crystal & space group & system & functional & remark & result \\
\hline
SrHfTeO6 & P-31c & electrons & r²SCAN with spin–orbit coupling & - & Seebeck coefficient at 900 K (doping 1e+18 per cm³) -624 μV/K; Seebeck coefficient at 900 K (doping 1e+19 per cm³) -427 μV/K; Seebeck coefficient at 900 K (doping 1e+20 per cm³) -238 μV/K; Seebeck coefficient at 900 K (doping 1e+21 per cm³) -85 μV/K \\
BaYMnTe₄ & P2₁/m & - & r²SCAN+rVV10 & has imaginary modes; may be too low, without LO-TO splitting & highest phonon frequency 244 cm-1 \\